DFT results

SCAN gives MgTlO6Br (space group P-31c) (remark: doubtful: it includes the strain energy of another functional's geometry) a ΔE vs. P312 order of -17.73 meV per atom.